Simulation summary

At the MACE-MPA-0 (machine-learned potential) level, IrCo2Al [No. 123] (remark: doubtful: it relaxed to a cell whose proportions differ from the given one's by over 8%) shows a shear modulus (Hill average) of 89.29 GPa, a Young's modulus (Hill average) of 231.9 GPa, an elastic constant C11 of 330.9 GPa, an elastic constant C12 of 95.80 GPa, an elastic constant C13 of 173.3 GPa and an elastic constant C33 of 201.8 GPa.

According to GGA-PBEsol, Pb4SSeTe2 [Cm] has a shear modulus (Hill average) of 27.40 GPa, a Young's modulus (Hill average) of 69.30 GPa, a Poisson's ratio (Hill average) of 0.265, a longitudinal speed of sound in a polycrystal of 3.220 km/s and a transverse speed of sound in a polycrystal of 1.821 km/s.

According to PET-MAD-S 1.6 (machine-learned potential), Al8As3PSb4 [R-3m] has a shear modulus (Hill average) of 34.78 GPa, a Young's modulus (Hill average) of 90.43 GPa, an elastic constant C11 of 118.0 GPa, an elastic constant C12 of 52.20 GPa, an elastic constant C13 of 55.32 GPa and an elastic constant C33 of 116.6 GPa.

At the PET-OMat-S (machine-learned potential) level, Sr4Ca2SnGeTe8 [C2/m] shows a shear modulus (Hill average) of 21.91 GPa, a Young's modulus (Hill average) of 54.48 GPa, a highest zone-centre vibration of the computed cell of 175.6 cm⁻¹, an energy of mixing from Sr2CaSnTe4 and Sr2CaGeTe4 in the P2/m structure of 1.496 meV/atom, a Poisson's ratio (Hill average) of 0.243 and a longitudinal speed of sound in a polycrystal of 3.634 km/s.